Compound & System & Functional & Remark & Thermodynamic threshold energy at 0 K [eV] \\
\hline
the gas-phase dissociative ionization e⁻ + AlH2(NiPr2) → AlH2⁺ + NiPr2 + 2 e⁻ & - & B2GP-PLYP-D3(BJ)//ωB97X-D3(BJ) & not checked against measurements & 11.06 \\
the gas-phase ion-pair formation e⁻ + AlMe2(OH2) → AlMe(OH2)⁺ + CH3⁻ + e⁻ & - & r2SCAN-D4//ωB97X-D3(BJ) & not checked against measurements & 8.65 \\
gas-phase dissociative electron attachment e⁻ + TaCl4(SMe) → TaCl3(SMe) + Cl⁻ & - & ωB97M-V//ωB97X-D3(BJ) & not checked against measurements & -0.04 \\
the gas-phase dissociative ionization e⁻ + RhCp(OH2) → RhCp + H2O⁺ + 2 e⁻ & - & PBE0-D3(BJ)//ωB97X-D3(BJ) & not checked against measurements & 12.95 \\
CF₂Cl⁺ + F + 2e⁻ channel in electron ionization of gaseous CF₃Cl & - & CCSD(T)//ωB97X-D3(BJ) & - & 13.75 \\
dissociative attachment of a free electron to HfCl₃Br (gas phase, products HfCl₃⁻ and Br) & - & PBE0-D3(BJ)//ωB97X-D3(BJ) & not checked against measurements & 3.31 \\
gas-phase dissociative electron attachment e⁻ + Mn(MeCp)(CO)2 → Mn(MeCp)(CO)⁻ + CO & - & PBE0-D3(BJ)//ωB97X-D3(BJ) & not checked against measurements; a ground state's spin is unsure & 0.54 \\
the gas-phase dissociative electron attachment e⁻ + SnCl3Br → SnCl2Br + Cl⁻ & - & CCSD(T)//ωB97X-D3(BJ) & not checked against measurements & 0.04 \\
loss of Br⁻ from MoBr₅ on gas-phase electron attachment to leave neutral MoBr₄ & - & r2SCAN-D4//ωB97X-D3(BJ) & not checked against measurements & -1.91 \\
Nb(NH₂)₃⁺ + O + 2e⁻ channel in electron ionization of gaseous NbO(NH₂)₃ & - & CCSD(T)//ωB97X-D3(BJ) & not checked against measurements; some of this molecule's thresholds have a large triples correction; a structure keeps a stray imaginary mode & 13.82 \\
dissociative attachment of a free electron to OsCl₄ (gas phase, products OsCl₃⁻ and Cl) & - & CCSD(T)//ωB97X-D3(BJ) & not checked against measurements; a ground state's spin is unsure & -0.33 \\
the gas-phase ion-pair formation e⁻ + InMe(OAc) → InMe⁺ + OAc⁻ + e⁻ & - & ωB97M-V//ωB97X-D3(BJ) & not checked against measurements & 7.13 \\
gas-phase electron-impact dissociative ionization C₂H₅ + e⁻ → H⁺ + CH₃CH + 2e⁻ & parent molecule: ethyl radical & PBE0-D3(BJ)//ωB97X-D3(BJ) & not checked against measurements; a ground state's spin is unsure & 18.12 \\
the gas-phase ion-pair formation e⁻ + In(O)Me → InMe⁺ + O⁻ + e⁻ & - & ωB97M-V//ωB97X-D3(BJ) & not checked against measurements & 9.22 \\
gas-phase dissociative electron attachment e⁻ + Hf(EtCp)(NMe2)3 → Hf(EtCp)(NMe2)2 + NMe2⁻ & - & B2GP-PLYP-D3(BJ)//ωB97X-D3(BJ) & not checked against measurements & 3.50 \\
the gas-phase dissociative ionization e⁻ + MnH(CO)5 → Mn(CO)5⁺ + H + 2 e⁻ & - & r2SCAN-D4//ωB97X-D3(BJ) & not checked against measurements & 10.65 \\
the gas-phase dissociative ionization e⁻ + PhEt → CH2Ph⁺ + CH3 + 2 e⁻ & parent molecule: ethylbenzene & r2SCAN-D4//ωB97X-D3(BJ) & - & 10.24 \\
gas-phase dissociative ionization e⁻ + SnH3(SiMe3) → SnH3 + SiMe3⁺ + 2 e⁻ & - & PBE0-D3(BJ)//ωB97X-D3(BJ) & not checked against measurements & 9.12 \\
gas-phase dissociative ionization e⁻ + SiMe3(vinyl) → SiMe3 + C2H3⁺ + 2 e⁻ & - & PBE0-D3(BJ)//ωB97X-D3(BJ) & not checked against measurements & 12.82 \\
gas-phase dissociative ionization e⁻ + YH(OMe)2 → YH(OMe) + OCH3⁺ (rearranged) + 2 e⁻ & - & PBE0-D3(BJ)//ωB97X-D3(BJ) & not checked against measurements & 12.06 \\
dissociative electron ionisation of an isolated GeF molecule into Ge⁺, neutral F and 2 outgoing electrons & - & PBE0-D3(BJ)//ωB97X-D3(BJ) & not checked against measurements & 13.00 \\
the gas-phase ion-pair formation e⁻ + SiCl2(thf) → SiCl2⁻ + THF⁺ + e⁻ & thf: tetrahydrofuran & B2GP-PLYP-D3(BJ)//ωB97X-D3(BJ) & not checked against measurements & 9.00 \\
the gas-phase dissociative electron attachment e⁻ + PO2(OH) → PO(OH)⁻ + O & - & PBE0-D3(BJ)//ωB97X-D3(BJ) & not checked against measurements & 4.48 \\
gas-phase dissociative ionization e⁻ + MnMe(CO)4 → Mn(CO)4 + CH3⁺ + 2 e⁻ & - & PBE0-D3(BJ)//ωB97X-D3(BJ) & not checked against measurements; a ground state's spin is unsure & 12.04 \\
loss of Cl⁻ from AlCl(OH₂) on gas-phase electron attachment to leave neutral Al(OH₂) & - & PBE0-D3(BJ)//ωB97X-D3(BJ) & not checked against measurements; a structure keeps a stray imaginary mode & 1.55 \\
the gas-phase dissociative electron attachment e⁻ + Fe(dmbd)(CO)2 → Fe(CO)2⁻ + dmbd & dmbd: 2,3-dimethylbutadiene & r2SCAN-D4//ωB97X-D3(BJ) & not checked against measurements; a ground state's spin is unsure & 1.45 \\
electron-impact fragmentation of RuBr₂ gas into the cation RuBr⁺ and the atomic anion Br⁻ & - & CCSD(T)//ωB97X-D3(BJ) & not checked against measurements & 8.19 \\
gas-phase dissociative ionization e⁻ + AlEt → Al + C2H5⁺ + 2 e⁻ & - & r2SCAN-D4//ωB97X-D3(BJ) & not checked against measurements & 10.77 \\
TaCl₂Br⁺ + Br + 2e⁻ channel in electron ionization of gaseous TaCl₂Br₂ & - & CCSD(T)//ωB97X-D3(BJ) & not checked against measurements & 11.12 \\
the gas-phase dissociative electron attachment e⁻ + HfCp(OH)3 → Hf(OH)3⁻ + Cp & - & B2GP-PLYP-D3(BJ)//ωB97X-D3(BJ) & not checked against measurements & 3.79 \\
the gas-phase dissociative electron attachment e⁻ + TiCl(OMe)2 → Ti(OMe)2⁻ + Cl & - & B2GP-PLYP-D3(BJ)//ωB97X-D3(BJ) & not checked against measurements; spin-contaminated & 4.51 \\
the gas-phase dissociative ionization e⁻ + SiHCl2Br → SiCl2Br + H⁺ + 2 e⁻ & - & B2GP-PLYP-D3(BJ)//ωB97X-D3(BJ) & not checked against measurements & 17.32 \\